Calculated properties

r2SCAN+rVV10 and r2SCAN run on BiSe₃Y (space group P2₁/m) finished: frequency of the most intense IR-active phonon = 111 cm-1, infrared intensity I_IR of the strongest IR-active phonon = 387 km/mol, combined IR intensity of all vibrational modes = 1876 km/mol, ω_LO,max = 237 cm-1
r2SCAN meta-GGA run on lanthanum yttrium sulfide (space group Pnma), at 300 K finished: wavenumber below which vibrational modes carry 50% of the heat current = 54 cm-1, wavenumber below which vibrational modes carry 90% of the heat current = 141 cm-1
r2SCAN + SOC run on CFN₂Y (space group P2₁/m), electron transport finished: thermoelectric power (TEP) at 600 K with doping of 1e+18 per cubic centimetre = -626 μV/K, thermoelectric power (TEP) at 600 K with doping of 1e+19 per cubic centimetre = -428 μV/K, thermoelectric power (TEP) at 600 K with doping of 1e+20 per cubic centimetre = -234 μV/K, thermoelectric power (TEP) at 600 K with doping of 1e+21 per cubic centimetre = -75 μV/K
r2SCAN meta-GGA run on Ca₂O₅W (space group C2) finished: C46 = -1.2 GPa
HSE06 + SOC run on BiCFO₃ (space group P6̄2m), electron transport finished: thermoelectric power (TEP) at 600 K with doping of 1e+18 per cubic centimetre = -642 μV/K, thermoelectric power (TEP) at 600 K with doping of 1e+19 per cubic centimetre = -444 μV/K, thermoelectric power (TEP) at 600 K with doping of 1e+20 per cubic centimetre = -251 μV/K, thermoelectric power (TEP) at 600 K with doping of 1e+21 per cubic centimetre = -103 μV/K
r2SCAN + SOC run on BaSi2O5 (space group Pnma), electrons finished: thermoelectric power (TEP) at 300 K with doping of 1e+18 per cubic centimetre = -398 μV/K, thermoelectric power (TEP) at 300 K with doping of 1e+19 per cubic centimetre = -206 μV/K, thermoelectric power (TEP) at 300 K with doping of 1e+20 per cubic centimetre = -68 μV/K
r2SCAN meta-GGA run on B19 AuTi (space group Pmma) finished: Ti-projected ⟨ω_ph⟩ = 187 cm-1, Au-projected ⟨ω_ph⟩ = 93 cm-1
r2SCAN meta-GGA run on WO3 (space group Pbcm), W 4f core level, reference: tungsten, in space group 229 finished: core-level-to-VBM binding energy difference = 33.30 eV, XPS chemical shift = 1.90 eV, initial-state CLS = 0.42 eV, screening contribution to the core-level shift = 1.48 eV